{"compound": "Mo4S3Se4Te", "space_group": "Cm", "system": "-0.8% uniaxial strain along [010]", "method": "PBE+D3(BJ)", "calculated band gap E_g [eV]": 0.52}
{"compound": "Ga5AlP4As2", "space_group": "Cm", "system": "-3% biaxial strain in the (100) plane", "method": "PET-OMat-S+D3(BJ) (machine-learned potential)", "elastic strain energy [meV per atom]": 15.66, "mean in-plane normal stress in the tension-positive convention [GPa]": -4.118}
{"compound": "Zn₂NaGe₂", "space_group": "I4/mmm, no. 139", "method": "LDA", "V/N [Å3/atom]": 17.9}
{"compound": "ordered W₀.₇₅Mo₀.₂₅Se₂", "space_group": "Pmm2, no. 25", "system": "under 1.5 GPa pressure", "method": "PBE+D3(BJ)", "longest Se–neighbour distance in the first coordination sphere [Å]": 2.531, "volumetric change [%]": -2.625}